Computed values

At the r²SCAN level, a complex of As incorporated on the Si sublattice and an O monovacancy (As$_{Si}$–V$_{O}$) in alpha-quartz SiO$_2$ (net spin 0 μB at charge +1 and 1 μB at charge 0, in a metastable form at charge 0) (remark: one vibration describes it poorly; from an extrapolated curve; such barriers missed their lab check, and real ones can be far lower) shows a classical electron-capture energy barrier from the crossing of the configuration-coordinate curves, initial charge +1 of 0.11 eV, a Marcus barrier for electron capture in charge state +1 of 0.03 eV and a Marcus barrier for valence-band hole capture by the 0 charge state of 0.12 eV.
According to HSE, hydrogen-occupied oxygen vacancy (one H) in amorphous InGaZnO$_4$ (mean over 5 sites with 2 Ga + 1 Zn around the site) (remark: a learned potential made the glass; not checked against measurements; in r2SCAN it would probably ionise first at some sites) has a smallest single-jump barrier for metal-bonded H to form a hydroxyl group, charge state +1 of 1.76 eV.
At the transition-state theory on r²SCAN+rVV10 level, the reaction aniline → NHPh* + H* (by N-H scission) on amorphous HfO$_2$ with no terminating surface groups (1.19 nm² cell, gas at 10 Pa) (remark: this method missed its lab check on sticking probabilities; one patch of a glass that a learned potential made; the product can fall back, so it assumes a further step that takes 1 s) shows a base-10 logarithm of the per-site net rate in s⁻¹ at 150 °C, assuming no competing reactions of -0.1, a base-10 logarithm of the per-site net rate in s⁻¹ at 250 °C, assuming no competing reactions of 0.0, a base-10 logarithm of the per-site net rate in s⁻¹ at 350 °C, assuming no competing reactions of 0.1 and a base-10 logarithm of the per-site net rate in s⁻¹ at 450 °C, assuming no competing reactions of -0.1.
According to r²SCAN, sulfur at the (10$\bar{1}$1)[1$\bar{2}$10] symmetric tilt grain boundary in hcp ruthenium (one solute atom per 0.66 nm²) (remark: not checked against measurements) has a surface segregation energy from a substitutional site in bulk Ru, solute left at its as-cleaved site (negative if bound) of -3.79 eV.
At the r²SCAN+rVV10 level, the band of the Ge-H stretch of GeH bonded to three Si (one mode per cell) at the reacting site after the step AsH3(g) → AsH2* + H* (at the two atoms of one dimer (bare Si and bare Ge)) on clean Si(001)-2×1 (2.4 nm² cell) (remark: the product may have lower forms) shows a harmonic frequency of 2081 cm-1, a fundamental frequency in the Morse oscillator model of 2002 cm-1 and a harmonic vibrational frequency upon H-to-D isotopic substitution of 1482 cm-1.